First-principles data

Within RPBE-D3//r²SCAN+rVV10, Ni(EtCp)2 adsorbed on α-cristobalite SiO2(101) with 4.9 single silanols per nm² (coverage 0.61 per nm², intact) (remark: the same calculation in r2SCAN+rVV10 missed its lab check) is found to have an E_slab+ads − E_slab − E_ads,free of -0.83 eV.
Within HSE06-D3(BJ)//r²SCAN+rVV10, the etch step (*N)2(*NH)Si(NH2) + H2O(g) → (*N)(*NH)Si(NH2)(OH) + *NH (H2O breaking the Si-N back bond (to *N)) on NH2/NH-terminated a-Si3N4 (4.3 NH2 nm⁻², 4.3 NH nm⁻²) (at the Si that starts bonded to N at 1.71, N at 1.71, N at 1.81 and N at 1.85 Å, whose 1.85 Å bond breaks, 1.16 nm² cell) (remark: r2SCAN+rVV10 missed its lab check on barriers; a higher saddle may lie on the way; its edge-sharing tetrahedra may be unusually reactive; one patch of a glass that a learned potential made; one site of one small amorphous model; the surface is metastable, as it has a lower form) is found to have an E(TS) − E(adsorbed reactants) of 1.57 eV, an energy of the transition state with respect to the infinitely separated reactants of 0.89 eV and a ΔE‡_rev of 2.79 eV.
Within DFT-r2SCAN, wurtzite ZnO with Mg on 50% of the cation sites (stress-free, one quasi-random Zn24Mg24O48 cell) (remark: not checked against measurements) is found to have a c-axis longitudinal speed of sound under open-circuit conditions of 7.08 km s⁻¹.
SiCl2F/MoSi2(10-11) (hexagonal phase, Si termination) was studied in r²SCAN+rVV10//rev-vdW-DF2 (remark: the same calculation in rev-vdW-DF2 missed its lab check), where its formation energy ΔEf with respect to gaseous HF, SiH4, HCl and H2 equals -3.73 eV.
Within ωB97X-D3(BJ), the silyl-transfer reaction Ga(CH3)3 + SiHCl3 → Ga(SiCl3)(CH3)2 + CH4 in the gas phase is found to have an entropy change from separated reactants to the transition state on the singlet potential energy surface at 298 K and 1 bar of -161.6 J/(mol K) and a ZPVE term in the enthalpy barrier for the singlet channel with respect to infinitely separated reactants of 0.2 kJ mol⁻¹.
the gas-phase dissociative ionization e⁻ + SeO2(OH) → SeO(OH)⁺ + O + 2 e⁻ was studied in B2GP-PLYP-D3(BJ)//ωB97X-D3(BJ) (remark: not checked against measurements), where its thermodynamic threshold energy at 0 K equals 11.37 eV.
A surface Si atom (bonded to H, 4 Ni and Si; 0.1 Å above the adsorbate-free surface's top heavy atom) beside reacted GeH4 (split into GeH3 (on Ni and Si) and H (on Si)) on clean NiSi(010) surface (indexed in Pnma with b as the shortest axis) (coverage 0.89 per nm²) was studied in RPBE ΔSCF on r²SCAN+rVV10 geometries (remark: its lab check passed, but had no case like this; the thin slab distorts; the surface is metastable, as it has a lower form; other products may be lower), where its Fermi-referenced Si 2p3/2 XPS binding energy calibrated to a single measured peak equals 99.27 eV and its ΔEB(Si 2p3/2) relative to the substrate line equals -0.41 eV.
One Ne atom in amorphous sp²-bonded BN (at one cell's lowest site, centred 3.02 Å from the nearest atom of the undisturbed glass, closest contact Ne to B 3.03 Å) was studied in r²SCAN+rVV10 (remark: not checked against measurements; the glass is a bond-switching model), where its E_sol (vs. free gas, < 0 if bound) equals -0.18 eV and its zero-point correction to the dissolution energy equals 0.01 eV.